First-principles data

## fcc gold
r²SCAN+rVV10 results
G-modulus: 22 GPa
Young's modulus: 62 GPa
expt.: shear modulus 28 GPa (fcc, polycrystal), Young's modulus 74.5 GPa (polycrystal, cast)